First-principles data

(Li, Ga)-codoped w-ZnO with Li on 25% and Ga on 25% of cation sites, 0 GPa, one Zn24Li12Ga12O48 quasirandom supercell, spatially uniform +P to −P switching through P6_3/mmc / r2SCAN+rVV10 (remark: this method missed its lab check; real films switch at far lower fields) / intrinsic coercive field from the path's steepest slope (forward) 13.7 MV/cm / intrinsic coercive field from the path's steepest slope (backward) 13.0 MV/cm
amorphous In-Ga-O with In:Ga = 3:1, Ga atom (neighbours O at 1.89, 1.90, 1.92, 2.10 and 2.19 Å; H at 1.88 Å; nearest metal Ga at 3.03 Å; 1.88 Å from the defect) at an O vacancy holding one H (charge -1; as H on metal; the missing O was bonded to 3 In and 1 Ga; nearest metals In at 1.9 Å, In at 2.0 Å, Ga at 2.1 Å, In at 2.7 Å and Ga at 3.7 Å) / r2SCAN ΔSCF (remark: not checked against measurements; a learned potential made the glass; it may ionize in a larger cell; metals trap two of the electrons, and in HSE06 such forms are almost never as stable as charge +1; without the cell's charged background, about 0.2 eV higher per unit of positive charge) / core-level Ga 2p binding-energy shift (relative to its element's mean in the defect-free film) -0.04 eV
periclase (magnesium monoxide), P_{O} / DD-RSH-CAM (remark: an unsure finite-size correction; the carriers may be the host's own; a charge may not be stable; the host's gap may be too wide; this method missed its lab check) / transition level above valence band (+7/+5) 1.47 eV / transition level below conduction band (+7/+5) 7.05 eV
monoclinic hafnium(IV) oxide [P21/c], Lu_{Hf}-V_{O} associate, at the O site with 3 Hf neighbors (average distance 2.08 Å), spin moment 1 μB in the 0 charge state and 0 μB in the -1 charge state / HSE06 (remark: such energies were too low in their lab check) / vertical emission energy if radiative (electron capture at charge 0) 0.26 eV / vertical photoionization energy (electron release from charge -1) 2.17 eV
α-cristobalite SiO2(101) with a single-silanol density of 4.9 nm⁻², band of the symmetric Ru-C stretch of C bonded to O and Ru (mixed with the skeletal bend at CH bonded to two C and Ru; skeletal bend at C bonded to O and Ru; one mode per cell) at the reacting site after the step Ru(chd)(CO)3 → Ru(chd)(CO)2* + CO (chd = 1,3-cyclohexadiene), supercell cross-section 1.6 nm² / rev-vdW-DF2 (remark: not checked against measurements; the product may have lower forms) / infrared intensity (per cell, field normal to the surface) 0.6 km/mol
interstitial H in non-crystalline In-Ta oxide of metal ratio In:Ta = 5:1, mean value over the sites / HISS (remark: a learned potential made the glass; not checked against measurements; some of its traps are shallow in r2SCAN, and may ionise in a larger cell) / energy as a hydroxyl beside two trapped electrons less that as a hydride (charge -1) -0.43 eV
single W adatom at a close-packed step on vicinal Rh(100) / transition-state theory on r2SCAN+rVV10 with PBEsol's prefactor (remark: this method missed its lab check on barriers; the adatom is metastable, as it's lower once it enters or rearranges the surface; the program warned about an electronic state; the slab's magnetism may be an artefact) / rate per path of hopping along the step's foot (25 °C) 4.5e-06 s⁻¹ / rate per path of hopping along the step's foot (100 °C) 0.018 s⁻¹ / rate per path of hopping along the step's foot (250 °C) 230 s⁻¹ / rate per path of hopping along the step's foot (400 °C) 43000 s⁻¹
atomic Br adsorbed on Al/Sc-terminated Al3Sc(111) precovered with 8.6 Br per nm², 1.16 nm² cell / RPBE//rev-vdW-DF2 (remark: the same calculation in rev-vdW-DF2 missed its lab check on clean surfaces) / adsorption energy (negative if bound) -1.18 eV / change in adsorption energy from the clean surface (positive if weaker) 1.85 eV
second transition state in the aqueous cleavage of the Si-C bond of Si(OH)F2-CH2SiH3 (a cluster model of SiC or SiCO) by HF with H3O⁺, 3 further explicit waters, etchant at 1 mol/L, its parts already together, associative path; at this point: Si-O forms, Si-C breaks and H transfer / B3LYP-D4/C-PCM / Si-C distance (bond to the leaving group) 2.005 Å / magnitude of the imaginary frequency 224 cm-1 / Si-O distance (forming bond) 3.195 Å / angle between the forming bond and the bond to the leaving group 59 degrees
RuO4 adsorbed on CH3-precovered Ru(0001) with 5.9 CH3 per nm², cell cross-section 1.02 nm^2 / r2SCAN+rVV10//rev-vdW-DF2 (remark: the same calculation in rev-vdW-DF2 missed its lab check on clean surfaces; an adsorbed state may be short-lived; it may split as it lands; a ligand has nearly left the adsorbed molecule) / change in adsorption energy from the clean surface (positive if weaker) 1.03 eV
amorphous Ga-Zn-O with Ga:Zn = 2:1, Ga atom (with a share of the trapped electrons; neighbours O at 1.91, 1.92 and 1.94 Å; nearest metal Ga at 2.67 Å; 1.65 Å from the defect) at an O vacancy (charge 0; the missing O was bonded to 2 Ga and 1 Zn; nearest metals Ga at 1.4 Å, Ga at 1.7 Å, Zn at 2.1 Å, Ga at 3.5 Å and Ga at 3.8 Å) / r²SCAN (remark: such values missed their lab check; a learned potential made the glass) / quadrupole coupling C_Q of ⁷¹Ga -16.8 MHz / field-gradient asymmetry η 0.62
interstitial H near the interface of HfSiO4 on Si(001), 0.1 Å into the Si from interface 2, the lower (001) face of Si against HfSiO4, bonded to 1 O at charge +1, bonded to 1 Si at charge -1 / HISS (remark: one site in one model; shallow levels aren't counted; its rebonding leaves an atom further out short of a bond) / stable charge with the Fermi level at the VBM of Si 1 e / stable charge with the Fermi level at the CBM of Si -1 e
bilayer of BiTeBr (Te-Bi-Br from the bottom) on BiTeBr (Br-Bi-Te from the bottom) in AcB CbA stacking, stacking sequence read from the bottom up, capital letters denote anions / optB86b-vdW (remark: not checked against measurements) / calculated band gap 1.30 eV
4H-SiC [P63mc], Si on C's site next to a vacancy of C, in its lowest form at each charge / r²SCAN (remark: not checked against measurements) / relaxation volume (charge 0) 13.0 Å³ / slope of the formation energy with tensile biaxial strain in the (001) plane (charge 0) -370 meV/% / slope of the formation energy with tensile strain under uniaxial stress along [100] (charge 0, minimum over orientations) -214 meV/% / slope of the formation energy with tensile strain under uniaxial stress along [100] (charge 0, maximum over orientations) -17 meV/%
HfSiO4 [I41/amd], Ti on Hf's site next to a vacancy of O, charge -1, spin 1/2, about Cs symmetry, nucleus: O with 1 Si at 1.64 Å, 1 Hf at 2.09 Å and 1 Ti at 2.21 Å, 2.21 Å from the atom with the most spin / PBEsol on HSE06 geometries / isotropic ¹⁷O hyperfine coupling a 2.93 MHz / axial ¹⁷O hyperfine coupling b (A∥ = a + 2b) -0.90 MHz / net spin on the atom (in its Voronoi cell) 0.003 electrons
Sb in place of one Si atom 2.6 Å below the Si/Ti-terminated Ti5Si3(0001) surface / BEEF-vdW on rescaled rev-vdW-DF2 geometries (remark: the same calculation in rev-vdW-DF2 missed its lab check on pure metals) / substitution energy (Sb taken from gaseous SbH3 minus 3/2 H2, Si returned to solid Si) -0.23 eV / segregation energy (from the like site 5.1 Å deep, negative if this site is favored) -0.03 eV
SiH4* → SiH3* + H* elementary reaction on Si-terminated MnP-type RhSi ((011) facet, axes b < a < c) with an Cl precoverage of 8.8 per nm², cell cross-section 1.58 nm^2 / r2SCAN+rVV10//rev-vdW-DF2 (remark: the same calculation in rev-vdW-DF2 missed its lab check on clean surfaces' barriers; the saddle is mainly another motion than the bond's breaking) / activation barrier from the adsorbed reactant 0.27 eV / reverse activation barrier from the separately adsorbed products 1.53 eV
c-boron nitride, Ni_{B}, charge 0, spin 3/2, about Td symmetry, nucleus: B with 4 N at 1.55 to 1.56 Å, 5.12 Å from the atom with the most spin, mean of 12 alike / r2SCAN on HSE06 geometries (remark: in a test radical the isotropic part was over 25% off the all-electron value) / isotropic ¹¹B hyperfine coupling a 0.27 MHz / axial ¹¹B hyperfine coupling b (A∥ = a + 2b) 0.22 MHz
an O vacancy near the interface of amorphous SiO2 on β-Ga2O3(-201), 5.1 Å into the amorphous SiO2 from interface 1, total charge +1, reaction: Si-H-Si → Si-Si + H on a nearby anion / HSE06 + transition-state theory with a kT/h prefactor (remark: one path at one site in one model; the products have a lower arrangement; not checked against measurements) / log10 of the zero-point-corrected reverse rate per second (at 125 °C) -6.6 / log10 of the zero-point-corrected reverse rate per second (at 400 °C) 1.6
Al1 Os1 [Pm-3m], tin diffusing by the vacancy mechanism, Al-site substitutional–vacancy pair, vacancy also on the Al site / PBEsol on r2SCAN geometries (remark: not checked against measurements; in the lowest pair an atom of Os has filled the Al vacancy and left its own site empty) / solute-vacancy binding energy (positive if they attract) 0.50 eV
amorphous multicomponent oxide with In, Ga and Zn cations in a mole ratio of 3:1:2, Zn atom (bonded to 4 O; 3.22 Å from the defect) at interstitial H (charge +1; as a hydroxyl; nearest metals In at 2.4 Å, In at 2.4 Å, Ga at 2.4 Å, Zn at 2.6 Å and Zn at 3.2 Å) / r²SCAN (remark: not checked against measurements; a learned potential made the glass; without the cell's charged background, about 0.2 eV higher per unit of positive charge; with the core hole its sign may differ) / initial-state Zn 1s binding-energy shift (relative to its element's mean in the defect-free film) -0.12 eV / initial-state Zn 1s binding-energy shift (relative to the same atom without the defect) 0.08 eV
atomic I adsorbed on Si-terminated CoSi2(111) precovered with 2.7 Me-amd per nm², 1.49 nm² cell, Me-amd: N,N'-dimethylacetamidinate / r2SCAN+rVV10//rev-vdW-DF2 (remark: the same calculation in rev-vdW-DF2 missed its lab check on clean surfaces; the layer rearranges into a lower form than its reference; the layer has a lower arrangement that the search missed; the clean surface's cell may differ in width) / change in adsorption energy from the clean surface (positive if weaker) -0.21 eV
5-layer stack of InSe in AbbA BccB CaaC AbbA CaaC stacking, stacking sequence read from the bottom up, capital letters denote anions / LDA (remark: not checked against measurements) / valence band maximum relative to the vacuum above -5.494 eV / conduction band minimum relative to the vacuum above -4.909 eV
CH3N(CH2)CH2CH2N adsorbed on Al-terminated Ni2Al3(10-11) / rev-vdW-DF2 (remark: this method missed its lab check) / formation energy (against CH4(g), NH3(g) and H2(g)) 1.60 eV